Compound & Symmetry & Theory & Mean electron mass [electron masses] \\
\hline
InGa3Se3S & P3m1 & LDA & 0.10 \\